Simulation summary

A C atom (in CH3; bonded to 3 H, and to Si of the surface) of reacted AlMe2Cl (split into CH3AlCl2 (with Cl from the slab, on Cl) and CH3 (on Si)) on (100)-oriented Si$_{0.5}$Ge$_{0.5}$ in the 2×1 dimer reconstruction with one chemisorbed Cl at every dimer atom (coverage 0.82 per nm²) was studied in HSE06 ΔSCF on r²SCAN+rVV10 geometries (remark: its lab check passed, but had no case like this; one random arrangement of the alloy; other products may be lower), where its binding energy E$_{b}$ of the carbon 1s level with respect to the vacuum level of the surface without adsorbates (calibrated to one measured line) equals 289.02 eV.

A C atom (in C8H13Pt; bonded to H and 2 C, and to 3 Ta of the surface) of reacted Pt(MeCp)Me3 (split into C8H13Pt (on Ta) and CH3 (on Ta)) on bare Ta(110) slab (coverage 0.81 per nm²) was studied in PBEsol ΔSCF on r²SCAN+rVV10 geometries (remark: its lab check passed, but had no case like this; other products may be lower), where its C 1s core-level binding energy (CLBE, Fermi-level reference, aligned to one measured peak) equals 284.37 eV.

A C atom (in C8H20N2OTa; bonded to N and 3 C) of the adsorbed product of the step O-Ta(NtBu)(NEt2)2* + H2O → O-Ta(NtBu)(NEt2)(OH)* + HNEt2 (earlier: Ta(NtBu)(NEt2)3 binds at O-H and loses NEt2 as HNEt2) on a-InGaZnO$_{4}$ with OH coverage of 6.9 nm⁻² (coverage 0.86 per nm²) was studied in PBEsol ΔSCF on r²SCAN+rVV10 geometries (remark: its lab check passed, but had no case like this; one small patch, and a learned potential made the glass; the surface is metastable, as it has a lower form; the product may have lower forms), where its binding energy E$_{b}$ of the carbon 1s level with respect to the vacuum level of the surface without adsorbates (calibrated to one measured line) equals 290.11 eV.

A C atom (in C5H7O2; bonded to H and 2 C) of reacted acetylacetone (enol) (split into C5H7O2 (on Zn) and H (on O)) on fluorinated wurtzite ZnO(10-10), with 11.9 F per nm² (coverage 0.75 per nm²) was studied in PBEsol ΔSCF on r²SCAN+rVV10 geometries (remark: its lab check passed, but had no case like this; the surface is metastable, as it has a lower form; other products may be lower), where its binding energy E$_{b}$ of the carbon 1s level with respect to the vacuum level of the surface without adsorbates (calibrated to one measured line) equals 290.39 eV.

Within r²SCAN ΔSCF on r²SCAN+rVV10 geometries, a C atom (in a molecule with no bond to the surface; bonded to H, 2 C and Hf; one of 8 alike) of intact adsorbed Hf(MeCp)2Me(OMe) on TMS-functionalized α-cristobalite SiO$_{2}$(101) with 2.4 O-TMS and 2.4 OH per nm² (coverage 0.61 per nm²) (remark: its lab check passed, but had no case like this; one of several forms of this termination) is found to have a binding energy E$_{b}$ of the carbon 1s level with respect to the vacuum level of the surface without adsorbates (calibrated to one measured line) of 289.00 eV.

Within r²SCAN ΔSCF on r²SCAN+rVV10 geometries, a C atom (in C5H7O2; bonded to O and 2 C; one of 2 alike) of reacted acetylacetone (enol) (split into C5H7O2 (on Y) and H (on O)) on fluorinated bixbyite Y$_{2}$O$_{3}$(111) with a bridging fluorine density of 3.1 × 10¹⁴ cm⁻² (coverage 0.52 per nm²) (remark: its lab check passed, but had no case like this; other products may be lower; less sure, as electrons probably drifted into a level that the hole pulls down) is found to have a binding energy E$_{b}$ of the carbon 1s level with respect to the vacuum level of the surface without adsorbates (calibrated to one measured line) of 291.83 eV.

Within PBEsol ΔSCF on r²SCAN+rVV10 geometries, a C atom (bonded to H, 2 C and Ru, and to Zr of the surface) of intact adsorbed Ru(EtCp)2 on OH-terminated m-ZrO$_{2}$(-111) (4.5 bridging OH nm⁻²) (coverage 0.75 per nm²) (remark: its lab check passed, but had no case like this) is found to have a binding energy E$_{b}$ of the carbon 1s level with respect to the vacuum level of the surface without adsorbates (calibrated to one measured line) of 289.27 eV.

A C atom (in C2H7N, which has no bond to the surface; bonded to 3 H and N; one of 2 alike) of reacted Hf(NMe2)4 (split into C6H19HfN3 (with H from the slab, on Hf and O) and C2H7N (with H from the slab, with no bond to the surface)) on (-111) face of monoclinic-phase HfO$_{2}$ hydroxylated to 2.3 terminal and 2.3 bridging OH nm⁻² with 2.3 coadsorbed H$_{2}$O nm⁻² (coverage 0.76 per nm²) was studied in r²SCAN ΔSCF on r²SCAN+rVV10 geometries (remark: its lab check passed, but had no case like this; other products may be lower), where its binding energy E$_{b}$ of the carbon 1s level with respect to the vacuum level of the surface without adsorbates (calibrated to one measured line) equals 291.22 eV.

Within r²SCAN ΔSCF on r²SCAN+rVV10 geometries, a C atom (in C6H18N3Ti; bonded to 3 H and N; one of 6 alike) of the adsorbed product of the step O-H* + Ti(NMe2)4 → O-Ti(NMe2)3* + HNMe2 on Ge(100)-2×1 surface saturated with H–Ge–Ge–OH dimers, all oriented the same way within a row (coverage 0.78 per nm²) (remark: its lab check passed, but had no case like this; the product may have lower forms) is found to have a binding energy E$_{b}$ of the carbon 1s level with respect to the vacuum level of the surface without adsorbates (calibrated to one measured line) of 289.87 eV.

A C atom (in C9H21O3Ti; bonded to 3 H and C; one of 6 alike) of the adsorbed product of the step N-H* + Ti(OiPr)4 → N-Ti(OiPr)3* + iPrOH on NH-terminated TiN(111) (1 ML of NH on the sites of the next N layer) (coverage 1.08 per nm²) was studied in RPBE ΔSCF on r²SCAN+rVV10 geometries (remark: its lab check passed, but had no case like this; an idealized termination; the product may have lower forms; the hole is probably overscreened in this small cell), where its C 1s core-level binding energy (CLBE, Fermi-level reference, aligned to one measured peak) equals 286.16 eV.

A C atom (in C5MoO5; bonded to O and Mo, and to Cu of the surface; one of 4 alike) of reacted Mo(CO)6 (split into C5MoO5 (on Cu) and CO (on Cu)) on bare Cu(100) slab (coverage 0.99 per nm²) was studied in r²SCAN ΔSCF on r²SCAN+rVV10 geometries (remark: its lab check passed, but had no case like this; other products may be lower), where its C 1s core-level binding energy (CLBE, Fermi-level reference, aligned to one measured peak) equals 285.97 eV.

Within r²SCAN ΔSCF on r²SCAN+rVV10 geometries, a C atom (in C2H5Zn; bonded to 2 H, C and Zn) of the adsorbed product of the step S-H* + ZnEt2 → S-ZnEt* + C2H6 on sphalerite-type ZnS(110) with one H$_{2}$S for each top-layer Zn, one third of them dissociated into SH and H (coverage 0.82 per nm²) (remark: its lab check passed, but had no case like this; the surface is metastable, as it has a lower form; the product may have lower forms) is found to have a binding energy E$_{b}$ of the carbon 1s level with respect to the vacuum level of the surface without adsorbates (calibrated to one measured line) of 287.46 eV.